{"compound": "SrNiSn3", "space_group": "I4mm, no. 107", "system": "geometry optimized at the r²SCAN level", "method": "r2SCAN + spin-orbit coupling", "ρ₀λ product along a (constant mean free path approximation) [×10⁻¹⁶ Ω m²]": 19.6, "resistivity–mean free path product for transport along c, constant-λ approximation [×10⁻¹⁶ Ω m²]": 23.6, "ρ×λ figure of merit (constant mean free path, from the isotropic average of the conductivity tensor) [×10⁻¹⁶ Ω m²]": 20.8}
{"compound": "KB6", "space_group": "Pm-3m, no. 221", "system": "geometry optimized at the r²SCAN level", "method": "r²SCAN", "ρ₀λ figure of merit in the constant-mean-free-path approximation [×10⁻¹⁶ Ω m²]": 17.5}
{"compound": "SrNi5P3", "space_group": "Cmcm, no. 63", "system": "r2SCAN-relaxed structure, a < c < b", "method": "LAK", "ρ₀λ product along a (constant mean free path approximation) [×10⁻¹⁶ Ω m²]": 15.1, "ρλ along the b axis at constant λ [×10⁻¹⁶ Ω m²]": 30.0, "resistivity–mean free path product for transport along c, constant-λ approximation [×10⁻¹⁶ Ω m²]": 24.0, "ρ×λ figure of merit (constant mean free path, from the isotropic average of the conductivity tensor) [×10⁻¹⁶ Ω m²]": 21.3}
{"compound": "Na2AuSn3", "space_group": "P6_3/mmc, no. 194", "system": "geometry optimized at the r²SCAN level", "method": "r2SCAN + spin-orbit coupling", "ρ₀λ product along a (constant mean free path approximation) [×10⁻¹⁶ Ω m²]": 83.3, "resistivity–mean free path product for transport along c, constant-λ approximation [×10⁻¹⁶ Ω m²]": 88.2, "ρ×λ figure of merit (constant mean free path, from the isotropic average of the conductivity tensor) [×10⁻¹⁶ Ω m²]": 84.9}
{"compound": "MgRh6P4", "space_group": "P-6m2", "system": "r2SCAN structure", "method": "LAK", "ρ₀λ product along a (constant mean free path approximation) [×10⁻¹⁶ Ω m²]": 25.0, "resistivity–mean free path product for transport along c, constant-λ approximation [×10⁻¹⁶ Ω m²]": 24.2, "ρ×λ figure of merit (constant mean free path, from the isotropic average of the conductivity tensor) [×10⁻¹⁶ Ω m²]": 24.7}
{"compound": "NbPS", "space_group": "Immm, no. 71", "system": "r²SCAN geometry, a < b < c setting", "method": "LAK", "ρ₀λ product along a (constant mean free path approximation) [×10⁻¹⁶ Ω m²]": 17.7, "ρλ along the b axis at constant λ [×10⁻¹⁶ Ω m²]": 19.9, "resistivity–mean free path product for transport along c, constant-λ approximation [×10⁻¹⁶ Ω m²]": 49.6, "ρ×λ figure of merit (constant mean free path, from the isotropic average of the conductivity tensor) [×10⁻¹⁶ Ω m²]": 23.6}
{"compound": "SrNi4Sn2", "space_group": "I4/mcm, no. 140", "system": "geometry optimized at the r²SCAN level", "method": "r2SCAN + spin-orbit coupling", "ρ₀λ product along a (constant mean free path approximation) [×10⁻¹⁶ Ω m²]": 19.5, "resistivity–mean free path product for transport along c, constant-λ approximation [×10⁻¹⁶ Ω m²]": 10.9, "ρ×λ figure of merit (constant mean free path, from the isotropic average of the conductivity tensor) [×10⁻¹⁶ Ω m²]": 15.4}
{"compound": "NaSnS2", "space_group": "R-3m", "system": "r2SCAN structure", "method": "r²SCAN", "remark": "the lattice has imaginary phonons at 295 K in one or more functionals", "ρ₀λ product along a (constant mean free path approximation) [×10⁻¹⁶ Ω m²]": 16.6, "resistivity–mean free path product for transport along c, constant-λ approximation [×10⁻¹⁶ Ω m²]": 40.3, "ρ×λ figure of merit (constant mean free path, from the isotropic average of the conductivity tensor) [×10⁻¹⁶ Ω m²]": 20.6}
{"compound": "SrPtSn", "space_group": "Pnma, no. 62", "system": "at the r2SCAN equilibrium geometry, lattice constants ordered b < a < c", "method": "HSE", "ρ₀λ product along a (constant mean free path approximation) [×10⁻¹⁶ Ω m²]": 32.0, "ρλ along the b axis at constant λ [×10⁻¹⁶ Ω m²]": 20.2, "resistivity–mean free path product for transport along c, constant-λ approximation [×10⁻¹⁶ Ω m²]": 22.5, "ρ×λ figure of merit (constant mean free path, from the isotropic average of the conductivity tensor) [×10⁻¹⁶ Ω m²]": 24.0}
{"compound": "RbAu4In2", "space_group": "I4/mcm, no. 140", "system": "geometry optimized at the r²SCAN level", "method": "GGA-PBEsol", "ρ₀λ product along a (constant mean free path approximation) [×10⁻¹⁶ Ω m²]": 27.7, "resistivity–mean free path product for transport along c, constant-λ approximation [×10⁻¹⁶ Ω m²]": 12.0, "ρ×λ figure of merit (constant mean free path, from the isotropic average of the conductivity tensor) [×10⁻¹⁶ Ω m²]": 19.3}
{"compound": "LuNi2Al3", "space_group": "P6/mmm, no. 191", "system": "geometry optimized at the r²SCAN level", "method": "HSE", "ρ₀λ product along a (constant mean free path approximation) [×10⁻¹⁶ Ω m²]": 18.7, "resistivity–mean free path product for transport along c, constant-λ approximation [×10⁻¹⁶ Ω m²]": 14.3, "ρ×λ figure of merit (constant mean free path, from the isotropic average of the conductivity tensor) [×10⁻¹⁶ Ω m²]": 17.0}
{"compound": "Mg3Au", "space_group": "P6_3cm, no. 185", "system": "geometry optimized at the r²SCAN level", "method": "HSE", "ρ₀λ product along a (constant mean free path approximation) [×10⁻¹⁶ Ω m²]": 14.4, "resistivity–mean free path product for transport along c, constant-λ approximation [×10⁻¹⁶ Ω m²]": 20.2, "ρ×λ figure of merit (constant mean free path, from the isotropic average of the conductivity tensor) [×10⁻¹⁶ Ω m²]": 15.9}
{"compound": "ZrPtAl", "space_group": "P-62c, no. 190", "system": "geometry optimized at the r²SCAN level", "method": "r2SCAN + spin-orbit coupling", "ρ₀λ product along a (constant mean free path approximation) [×10⁻¹⁶ Ω m²]": 60.4, "resistivity–mean free path product for transport along c, constant-λ approximation [×10⁻¹⁶ Ω m²]": 19.2, "ρ×λ figure of merit (constant mean free path, from the isotropic average of the conductivity tensor) [×10⁻¹⁶ Ω m²]": 35.3}
{"compound": "Sc5Rh2In4", "space_group": "Pbam", "system": "r2SCAN structure, axes c < a < b", "method": "HSE", "ρ₀λ product along a (constant mean free path approximation) [×10⁻¹⁶ Ω m²]": 31.1, "ρλ along the b axis at constant λ [×10⁻¹⁶ Ω m²]": 33.0, "resistivity–mean free path product for transport along c, constant-λ approximation [×10⁻¹⁶ Ω m²]": 13.9, "ρ×λ figure of merit (constant mean free path, from the isotropic average of the conductivity tensor) [×10⁻¹⁶ Ω m²]": 22.3}
{"compound": "LiRh2Ge", "space_group": "Fm-3m, no. 225", "system": "geometry optimized at the r²SCAN level", "method": "r2SCAN + spin-orbit coupling", "ρ₀λ figure of merit in the constant-mean-free-path approximation [×10⁻¹⁶ Ω m²]": 11.1}
{"compound": "Pd7Se2", "space_group": "P2_1/c, no. 14", "system": "at the r2SCAN equilibrium geometry, lattice constants ordered b < a < c", "method": "GGA-PBEsol", "ρ×λ figure of merit (constant mean free path, from the isotropic average of the conductivity tensor) [×10⁻¹⁶ Ω m²]": 25.3}
{"compound": "Zr5Sn3C", "space_group": "P6_3/mcm, no. 193", "system": "geometry optimized at the r²SCAN level", "method": "r2SCAN + spin-orbit coupling", "ρ₀λ product along a (constant mean free path approximation) [×10⁻¹⁶ Ω m²]": 32.0, "resistivity–mean free path product for transport along c, constant-λ approximation [×10⁻¹⁶ Ω m²]": 13.3, "ρ×λ figure of merit (constant mean free path, from the isotropic average of the conductivity tensor) [×10⁻¹⁶ Ω m²]": 21.8}
{"compound": "SrPd5", "space_group": "P6/mmm, no. 191", "method": "RPBE", "remark": "not checked against measurements", "ρ₀λ product along a (constant mean free path approximation) [×10⁻¹⁶ Ω m²]": 13.4, "resistivity–mean free path product for transport along c, constant-λ approximation [×10⁻¹⁶ Ω m²]": 7.54, "direction-averaged ρ₀λ product (constant mean free path approximation) [×10⁻¹⁶ Ω m²]": 10.7}
{"compound": "beta-MoNi4", "system": "geometry optimized at the r²SCAN level", "method": "r²SCAN", "ρ₀λ product along a (constant mean free path approximation) [×10⁻¹⁶ Ω m²]": 12.1, "resistivity–mean free path product for transport along c, constant-λ approximation [×10⁻¹⁶ Ω m²]": 8.88, "ρ×λ figure of merit (constant mean free path, from the isotropic average of the conductivity tensor) [×10⁻¹⁶ Ω m²]": 10.8}
{"compound": "YNiAl4", "space_group": "Cmcm, no. 63", "system": "r2SCAN-relaxed structure, a < c < b", "method": "r2SCAN + spin-orbit coupling", "ρ₀λ product along a (constant mean free path approximation) [×10⁻¹⁶ Ω m²]": 12.2, "ρλ along the b axis at constant λ [×10⁻¹⁶ Ω m²]": 33.7, "resistivity–mean free path product for transport along c, constant-λ approximation [×10⁻¹⁶ Ω m²]": 14.7, "ρ×λ figure of merit (constant mean free path, from the isotropic average of the conductivity tensor) [×10⁻¹⁶ Ω m²]": 16.7}
{"compound": "Re7B3", "space_group": "P6_3mc, no. 186", "system": "geometry optimized at the r²SCAN level", "method": "LAK", "ρ₀λ product along a (constant mean free path approximation) [×10⁻¹⁶ Ω m²]": 17.3, "resistivity–mean free path product for transport along c, constant-λ approximation [×10⁻¹⁶ Ω m²]": 14.1, "ρ×λ figure of merit (constant mean free path, from the isotropic average of the conductivity tensor) [×10⁻¹⁶ Ω m²]": 16.1}
{"compound": "TiIrSi", "space_group": "Pnma, no. 62", "system": "at the r2SCAN equilibrium geometry, lattice constants ordered b < a < c", "method": "HSE", "ρ₀λ product along a (constant mean free path approximation) [×10⁻¹⁶ Ω m²]": 26.0, "ρλ along the b axis at constant λ [×10⁻¹⁶ Ω m²]": 16.6, "resistivity–mean free path product for transport along c, constant-λ approximation [×10⁻¹⁶ Ω m²]": 15.3, "ρ×λ figure of merit (constant mean free path, from the isotropic average of the conductivity tensor) [×10⁻¹⁶ Ω m²]": 18.3}
{"compound": "Mg2Ni3P", "space_group": "R-3m", "system": "r2SCAN structure", "method": "GGA-PBEsol", "ρ₀λ product along a (constant mean free path approximation) [×10⁻¹⁶ Ω m²]": 16.2, "resistivity–mean free path product for transport along c, constant-λ approximation [×10⁻¹⁶ Ω m²]": 5.96, "ρ×λ figure of merit (constant mean free path, from the isotropic average of the conductivity tensor) [×10⁻¹⁶ Ω m²]": 10.3}
{"compound": "LuCu4Al8", "space_group": "I4/mmm", "system": "r2SCAN structure", "method": "HSE", "ρ₀λ product along a (constant mean free path approximation) [×10⁻¹⁶ Ω m²]": 17.5, "resistivity–mean free path product for transport along c, constant-λ approximation [×10⁻¹⁶ Ω m²]": 17.7, "ρ×λ figure of merit (constant mean free path, from the isotropic average of the conductivity tensor) [×10⁻¹⁶ Ω m²]": 17.6}